Calculated properties

With DFT-r2SCAN, we obtain for Ag2ZnGeTe4 in I-4 a cell volume per atom of 31 Å3/atom.

With an optimally tuned hybrid (PBE-based), we obtain for pyrite-type platinum diphosphide an optimally tuned short-range exact-exchange fraction of 15.4 % and a Wannier spread Ω of the orbital used for tuning of 4.19 Å².

Calculations on BaNiN in Pnma with DFT-r2SCAN yield a bulk modulus B_0 of 62 GPa.

With r²SCAN+U, we obtain for 4H-barium manganese trioxide in P63/mmc a bulk modulus B_0 of 132 GPa.

Calculations on La2TiO5 in Pnma (carriers: electrons) with HSE06 with spin-orbit coupling where it matters, at 300 K yield an electron density-of-states effective mass (HSE06) of 4.03 m_0.

Calculations on orthorhombic iridium monosilicide with r²SCAN, from the Fermi surface yield an average Drude plasma frequency of 3.88 eV.

Calculations on TiSe5 in Cmcm with r²SCAN+rVV10 yield a magnetic moment per atom of 0.0 μB/atom.

Calculations on CdAl4As4Se in R3m with r²SCAN+rVV10 yield a ΔH_f of -0.6 eV/atom.

Calculations on the (102) surface of tetragonal perovskite lead(II) titanate with DFT-r2SCAN yield a surface formation energy of 0.8 J m-2.

With DFT-r2SCAN, we obtain for LaIrO4 in P21/c a calculated energy gap of 0.5 eV.

With DFT-r2SCAN, we obtain for La3Al2O7 in I4/mmm a bulk modulus B_0 of 189 GPa.

With DFT-r2SCAN, we obtain for La3BiO6 in Ia-3 a bulk modulus B_0 of 118 GPa.

With DFT-r2SCAN, we obtain for the (10-11) surface of Li2BaMg(PO4)2 in P-3 a surface formation energy of 0.8 J m-2.

With DFT-r2SCAN, we obtain for UTi3Tc4 in Pmmm a ΔH_f of -0.5 eV/atom.

With DFT-r2SCAN, we obtain for Mn2FeTaO6 in R3 a volumetric mass density of 6.65 g/cc, a decomposition energy (negative if stable) of 29 meV/atom and a cohesion energy of 5.90 eV/atom.

Calculations on ditantalum pentoxide (Ta2O5) in C2 with DFT-r2SCAN yield a volumetric mass density of 9.34 g/cc, a decomposition energy (negative if stable) of 413 meV/atom and a cohesion energy of 6.98 eV/atom. When Ta2O5 (orthorhombic) is measured, the density is 8.02 g/cm³ (theoretical density). When Ta2O5 (rhombic) is measured, the cohesive energy is 7.1745 eV per atom (0 K).

Calculations on InAlTe3 in Cc with a thermal average over PBEsol's bands (fitted to HSE06's, with spin-orbit coupling) yield an n-type conductivity effective mass from HSE06 bands of 0.591 m_0 and a m*_h,cond (HSE06 bands) of 0.437 m_0.

Calculations on LaV3O9 in P21/m with r²SCAN+D4 yield a ΔH_f of -2.9 eV/atom.

With r²SCAN+U with the gap of HSE06, with independent particles, we obtain for Cu3MgV4O14 in P1 an imaginary refractive index k of the film at 365 nm of 0.00 and an index of refraction of the film at 365 nm of 2.30.

Calculations on Rb2Se3 in Cmc21 with r²SCAN+rVV10 yield a volumetric mass density of 4.10 g/cc, a decomposition energy (negative if stable) of -39 meV/atom and a cohesion energy of 2.92 eV/atom.

With r²SCAN+rVV10, we obtain for the (211) surface of Sc2Ni in Fd-3m (spin-unpolarized) a surface formation energy of 1.7 J m-2.

With r²SCAN+rVV10, we obtain for Mg2CdSeS2 in Cmc21 a volumetric mass density of 3.45 g/cc, a decomposition energy (negative if stable) of 59 meV/atom and a cohesion energy of 3.62 eV/atom.

Calculations on Ag2InAlO4 in P-3m1 with PBEsol, with HSE06's band energies yield a μ(m*_DOS/m_0)^(3/2) for holes of 500 cm² V⁻¹ s⁻¹ and a hole mobility perpendicular to the c axis in a tetragonal, trigonal or hexagonal crystal of 14 cm² V⁻¹ s⁻¹.

Calculations on strontium indium oxide (SrIn2O4) in P21/c (element: O) with r²SCAN, harmonic yield a 1D u_rms(O) at 298 K (r2SCAN) of 0.099 Å.

Calculations on TaBSe in R-3m with r²SCAN, intrinsic part, bands filled at 300 K yield a r²SCAN intrinsic SHC for a spin current polarized along its flow direction of 402 ħ/e S/cm and a σ_SH (r2SCAN) of -305 ħ/e S/cm.

Calculations on Sc7Ir2S2 in Imm2 with DFT-r2SCAN yield a cell volume per atom of 19 Å3/atom.

Calculations on Na2Sr6Ir in Fm-3m with r²SCAN+rVV10 (remark: the magnetic order is undecided) yield a magnetic moment per atom of 0.0 μB/atom.

With DFT-r2SCAN, we obtain for Cd2OS in I-42d a lattice thermal conductivity along the a axis at 300 K from the Boltzmann transport equation with r2SCAN of 5.40 W m-1 K-1, a phonon thermal conductivity along b at 300 K from r²SCAN Boltzmann transport calculations of 5.40 W m-1 K-1, a phonon thermal conductivity along the c axis at 300 K from r2SCAN Boltzmann transport calculations of 4.96 W m-1 K-1, a r2SCAN BTE mean free path Λ_50 at 50% thermal conductivity accumulation at 300 K of 40.5 nm, an isotope-pure κ_ph at T = 300 K, averaged over directions (BTE, r2SCAN) of 5.36 W m-1 K-1 and a fractional four-phonon contribution to the inverse lifetime of heat-carrying phonons at 300 K from Boltzmann transport theory at the r2SCAN level of 19.4 %.

Calculations on Lu2S3 in R-3c with DFT-HSE06 yield a magnetic moment per atom of 0.0 μB/atom.

Calculations on HoCo2Ge2 in I4/mmm with DFT-r2SCAN yield a cell volume per atom of 16 Å3/atom.

With r²SCAN+rVV10, we obtain for ordered InSb0.75P0.25 in I-42m a calculated energy gap of 0.2 eV.

With Boltzmann equation in r²SCAN, with Li's mass set to 107.9, we obtain for LiAgAl2Se4 in I-4 (temperature: 300, mass of: Li, mass: 107.9) a relative coherence contribution to the lattice thermal conductivity at 300 K (BTE, r2SCAN, one element's mass changed) of 4.74 %, a r2SCAN BTE 4ph share of heat-carrying phonon scattering at T = 300 K with mass substitution on one element of 20.5 %, a Λ_50 at 300 K (phonon BTE, r2SCAN, mass of one element changed) of 94.9 nm, a lattice thermal conductivity along the a axis at 300 K from the Boltzmann transport equation in r2SCAN with the atomic mass of one element changed of 2.15 W m-1 K-1, a κ_L along b at 300 K (r2SCAN, phonon BTE, modified mass for one element) of 2.15 W m-1 K-1 and a lattice thermal conductivity along the c axis at 300 K (BTE, r2SCAN, one element's mass modified) of 1.94 W m-1 K-1.